La6InSn [P4/mmm] | r2SCAN | bulk modulus B0: 39 GPa
TiVSn₄ [No. 140] | r2SCAN | bulk modulus B0: 80 GPa